We ran B2GP-PLYP-D3(BJ)//ωB97X-D3(BJ) on the gas-phase ion-pair formation e⁻ + Bi(OMe) → Bi⁺ + OCH3⁻ + e⁻ (remark: not checked against measurements; an atom's spin-orbit lowering may be too small) and found that its thermodynamic energy threshold E_thr at 0 K is 7.97 eV.
We ran CCSD(T)//ωB97X-D3(BJ) on the gas-phase dissociative electron attachment e⁻ + SiMeI → SiI⁻ + CH3 (remark: not checked against measurements) and found that its thermodynamic energy threshold E_thr at 0 K is 1.48 eV.
We ran r2SCAN-D4//ωB97X-D3(BJ) on the gas-phase dissociative electron attachment e⁻ + MoCp(allyl)(CO)2 → MoCp(CO)2 + allyl⁻ (remark: not checked against measurements) and found that its thermodynamic energy threshold E_thr at 0 K is 2.86 eV.
When dissociative electron attachment to gas-phase GeOCl2 yielding O⁻ and GeCl2 is calculated with ωB97M-V//ωB97X-D3(BJ) (remark: not checked against measurements; unsure, as CCSD(T) disagrees), the thermodynamic energy threshold E_thr at 0 K is 1.68 eV.